Simulation summary

Within rev-vdW-DF2, CH₃CHC(O)CHCCHCHCH adsorbed on the Ru (0001) facet is found to have a shortest bond from adsorbate C to surface Ru of 2.07 Å, a shortest bond from adsorbate O to surface Ru of 2.04 Å, a C-H bond length within the adsorbate of 1.15 Å, a longest C-C bond length within the adsorbate of 1.51 Å and a C-O bond length within the adsorbate of 1.32 Å.